HISS predicts that a neutral H interstitial (Hᵢ) in Ni₄Pd₃IrSi₈ (Cm) (32-atom supercell) has a density of states within about 0.4 eV of the Fermi energy of 0.204 states/eV per atom.